ZrAg3 intermetallic in #221 was studied in r²SCAN+SOC, where its mean density of states in a window of roughly ±0.2 eV centred on E_F equals 1.342 states/eV per atom. Ir7Cd intermetallic in #225 (on the lattice of Ir7Ga) was studied in WC (remark: doubtful), where its mean density of states in a window of roughly ±0.2 eV centred on E_F equals 0.763 states/eV per atom. Within DFT (PBEsol), SrNiGe3 (strontium nickel germanide) in #107 is found to have a mean density of states in a window of roughly ±0.2 eV centred on E_F of 0.344 states/eV per atom. Within HSE06 hybrid DFT, FeCo4Pt intermetallic in #191 is found to have a mean density of states in a window of roughly ±0.2 eV centred on E_F of 0.385 states/eV per atom, a spin polarization around the Fermi energy of -45.98 % and a largest on-site spin moment of 3.292 Bohr magnetons. Within DFT (PBEsol), CuNpPO in #129 (+2.4% uniaxial strain along [001]) is found to have a mean density of states in a window of roughly ±0.2 eV centred on E_F of 1.349 states/eV per atom, a spin polarization around the Fermi energy of 94.65 %, a largest on-site spin moment of 2.691 Bohr magnetons, an energy relative to the unstrained structure of 3.383 meV atom⁻¹ and a uniaxial stress σ (positive in tension) of 3.396 GPa. Ti4MnAu3 in P4/mmm was studied in r²SCAN+rVV10, where its mean density of states in a window of roughly ±0.2 eV centred on E_F equals 0.677 states/eV per atom, its spin polarization around the Fermi energy equals 6.29 % and its largest on-site spin moment equals 0.819 Bohr magnetons. IrCo2PtSi4 (iridium cobalt platinum silicide) in #47 (on the lattice of IrCo2NiSi4) was studied in DFT-LDA, where its mean density of states in a window of roughly ±0.2 eV centred on E_F equals 0.693 states/eV per atom and its largest on-site spin moment equals 0.000 Bohr magnetons. TiVO3 in Pm-3m was studied in r2SCAN meta-GGA (remark: not the ground state), where its mean density of states in a window of roughly ±0.2 eV centred on E_F equals 0.340 states/eV per atom, its spin polarization around the Fermi energy equals 85.74 % and its largest on-site spin moment equals 1.603 Bohr magnetons. Within r²SCAN+D3(BJ), Ge3S4Te2 in #156 (+1% biaxial strain in the (0001) plane, other dimensions held) is found to have a mean density of states in a window of roughly ±0.2 eV centred on E_F of 0.499 states/eV per atom, an energy relative to the unstrained structure of 2.244 meV atom⁻¹ and a mean in-plane stress (negative in compression) of 1.631 GPa. Within DFT (PBEsol), Fe2CoPdNi4 in P4/mmm (on the lattice of Fe2PtPdNi4) is found to have a mean density of states in a window of roughly ±0.2 eV centred on E_F of 0.855 states/eV per atom, a spin polarization around the Fermi energy of -63.85 %, a largest on-site spin moment of 3.032 Bohr magnetons, a magnetocrystalline anisotropy energy (MAE, easy axis positive) of 0.015 meV atom⁻¹, an E_MCA/V (easy axis positive) of 0.207 MJ/m³ and an orbital moment m_orb of the most strongly magnetic element of 0.064 Bohr magnetons. URhAl intermetallic in #189 (+2.25% uniaxial strain along [0001], other dimensions held) was studied in r2SCAN meta-GGA, where its mean density of states in a window of roughly ±0.2 eV centred on E_F equals 0.935 states/eV per atom, its spin polarization around the Fermi energy equals 42.14 % and its largest on-site spin moment equals 2.210 Bohr magnetons. In the lab, unstrained URhAl (ZrNiAl type, P-62m) shows an ordered moment of 0.94 μB (for U, polarized neutron diffraction). LuRuZn4 in F-43m was studied in DFT-LDA, where its mean density of states in a window of roughly ±0.2 eV centred on E_F equals 0.635 states/eV per atom. Within DFT (PBEsol), HfFeNi6 intermetallic in #123 (+2% uniaxial strain along [001]) is found to have a mean density of states in a window of roughly ±0.2 eV centred on E_F of 0.577 states/eV per atom, a spin polarization around the Fermi energy of -36.18 %, a largest on-site spin moment of 3.037 Bohr magnetons, an energy relative to the unstrained structure of 2.291 meV atom⁻¹ and a uniaxial stress σ (positive in tension) of 3.366 GPa. Within HSE06 hybrid DFT, Au4InSn2Sb in Pmm2 is found to have a mean density of states in a window of roughly ±0.2 eV centred on E_F of 0.351 states/eV per atom. Ti3Ru2Fe in P4/mmm (at 12 GPa) was studied in r2SCAN meta-GGA, where its mean density of states in a window of roughly ±0.2 eV centred on E_F equals 0.241 states/eV per atom. Fe4PtPd intermetallic in #216 (+1% uniaxial strain along [001]) was studied in DFT (PBEsol), where its mean density of states in a window of roughly ±0.2 eV centred on E_F equals 0.736 states/eV per atom, its spin polarization around the Fermi energy equals -5.82 %, its largest on-site spin moment equals 2.270 Bohr magnetons, its magnetocrystalline anisotropy energy (MAE, easy axis positive) equals 0.050 meV atom⁻¹, its E_MCA/V (easy axis positive) equals 0.656 MJ/m³ and its orbital moment m_orb of the most strongly magnetic element equals 0.036 Bohr magnetons.